First-principles data

Y4SeS3Cl4 [Fmm2] was studied in DFT-LDA (remark: doubtful: it includes the strain energy of another functional's geometry), where its enthalpy of mixing ΔH_mix from the Pmmn end members YSCl and YSeCl equals 3.244 meV per atom.